When O loss from adsorbed O₃ to give O₂* and O* on Ru(0001) after preadsorption of 1.3 C5H5 per nm² (surface cell area 1.59 nm²) is calculated with r2SCAN+rVV10//rev-vdW-DF2 (remark: the same calculation in rev-vdW-DF2 missed its lab check on clean surfaces' barriers; an adsorbed state may be short-lived; it may split as it lands; no saddle, as the path falls straight to the products; a reactant or product has no intact minimum; further bonds break past the saddle), the proposed-path peak energy vs. separately adsorbed products is 3.37 eV.
When the reaction CuCl* → Cu* + Cl* on Al-terminated θ-CuAl2(001) precovered with 21.9 Cu per nm² (surface cell area 1.46 nm²) is calculated with RPBE//rev-vdW-DF2 (remark: the surface itself rearranges; the layer rearranges into a lower form than its reference; the layer has a lower arrangement that the search missed; the layer is metastable; no saddle was found on the path; a reactant or product has no intact minimum), the proposed-path peak energy vs. separately adsorbed products is 0.35 eV.